Crystal, Space group, System, Theory, Result
SnCdS, "P3m1, #156", -, r²SCAN, atomic volume 23.9 Å^3/atom
ordered ScSi0.25Ge0.75, "P-1, #2", P-1 order with 25% unlike pairs, PET-OMAD-S (machine-learned potential), atomic volume 18.3 Å^3/atom
ScRhSn, Pnma, -, HSE06, atomic volume 19.3 Å^3/atom
Rb4HfS4, I-42m, -, PBEsol, formation enthalpy -1.31 eV atom⁻¹